Simulation summary

Formula, Case, Functional, Remark, Result
dissociation of adsorbed CH3CH2OH into adsorbed CH3CH2O and H on Cl-precovered Rh(111) (6.0 Cl atoms per nm²), supercell area of 1.01 nm², optB88-vdW//rev-vdW-DF2, the same calculation in rev-vdW-DF2 missed its lab check on clean surfaces' barriers, "reaction barrier measured from the adsorbed reactant 1.14 eV; reverse barrier referenced to the products adsorbed separately 0.70 eV; transition-state energy relative to that on the clean surface, both referenced to the gas phase 0.14 eV"
*MoO2I → *MoOI + *O on Mo3Si(110) (Si-terminated), -, rev-vdW-DF2, this method missed its lab check, reaction barrier measured from the adsorbed reactant 0.81 eV
H-elimination step cyclo[C(CH2CH3)CH2CH2CH2CH2CH2]* → cyclo[C(CH2CH3)CH2CH2CH2CH2CH]* + H* on an Ru(10-11) slab, -, optB88-vdW//rev-vdW-DF2, the same calculation in rev-vdW-DF2 missed its lab check, reaction barrier measured from the adsorbed reactant 0.15 eV
COOH* dissociation to CO* + OH* on CoSi2(111)-Si, -, optB88-vdW//rev-vdW-DF2, the same calculation in rev-vdW-DF2 missed its lab check, reaction barrier measured from the adsorbed reactant 0.72 eV
reaction AlH2(Me-amd)* → AlH(Me-amd)* + H* on Al/Ni-terminated NiAl(110), "Me-amd: N,N'-dimethylacetamidinate", optB88-vdW//rev-vdW-DF2, the same calculation in rev-vdW-DF2 missed its lab check, reaction barrier measured from the adsorbed reactant 0.06 eV; transition-state energy referenced to the vapor-phase reactant -1.99 eV
*Ni(CH2CHCH2) → *Ni(CH2CCH2) + *H on NiSi2(111) (Si-terminated), -, r²SCAN+rVV10//rev-vdW-DF2, "the same calculation in rev-vdW-DF2 missed its lab check; the barrier may be too low, as DFT didn't follow the whole path", reaction barrier measured from the adsorbed reactant 1.83 eV
bond scission of adsorbed MoO2I2 that gives MoO2I* and I* on molybdenum (110), -, RPBE//rev-vdW-DF2, it probably has a faster way to split, reaction barrier measured from the adsorbed reactant 0.33 eV; transition-state energy referenced to the vapor-phase reactant -3.69 eV
splitting of chemisorbed MoO2Br into adsorbed MoO2 and a bromine adatom on Si-terminated MoSi2(112) with the tetragonal structure, -, optB88-vdW//rev-vdW-DF2, the same calculation in rev-vdW-DF2 missed its lab check; the surface itself rearranges, reaction barrier measured from the adsorbed reactant 0.20 eV
Al–Br bond cleavage in Al(N(CH3)2)Br* to give Al(N(CH3)2)* and Br* on Al-terminated Al3Ti(110), -, r²SCAN+rVV10//rev-vdW-DF2, the same calculation in rev-vdW-DF2 missed its lab check; the top lies below the separated reactants or products, reaction barrier measured from the adsorbed reactant 0.87 eV
MoOCl3(ad) → MoCl3(ad) + O(ad) on β-Mo2N(001) (Mo/N-terminated), -, r²SCAN+rVV10//rev-vdW-DF2, the same calculation in rev-vdW-DF2 missed its lab check; it probably has a faster way to split, reaction barrier measured from the adsorbed reactant 1.79 eV; transition-state energy referenced to the vapor-phase reactant -4.29 eV
the reaction CH3C(C)CH3* → CH3C(C)CH2* + H* on Ir(111), -, optB88-vdW//rev-vdW-DF2, the same calculation in rev-vdW-DF2 missed its lab check, reaction barrier measured from the adsorbed reactant 0.85 eV
bond scission in adsorbed CH3CH2CHC yielding CH3CHCHC* + H* on the Ni/Si termination of NiSi(010) (Miller indices for b < a < c), -, rev-vdW-DF2, this method missed its lab check, reaction barrier measured from the adsorbed reactant 0.78 eV